DFT results

| Crystal | Space group | System | Functional | Result |
|---|---|---|---|---|
| rhombohedral SrGe2 | R-3m, rhombohedral | neutral vacancy on the Sr sublattice, 24-atom simulation cell | WC | calculated gap between the highest occupied and lowest unoccupied levels 0.000 eV |
| scheelite-type BaMoO4 | I41/a, tetragonal | Gd on the Mo site, 1 out of 4 | HISS | calculated gap between the highest occupied and lowest unoccupied levels 2.627 eV; net μ_spin per cell 4 μB; maximum atom-resolved spin moment 6.765 μB |
| Cs4Au3Ag | Pmm2 | Zn substituting for Ag, 1 in 4 | r2SCAN+rVV10 | calculated gap between the highest occupied and lowest unoccupied levels 0.000 eV |
| orthorhombic SrAl2Te4 | Cccm, orthorhombic | neutral Al-on-Te antisite defect (site 2 of 2), 28-atom simulation cell | DFT-HSE06 | calculated gap between the highest occupied and lowest unoccupied levels 0.693 eV; net μ_spin per cell 1 μB; maximum atom-resolved spin moment 0.127 μB |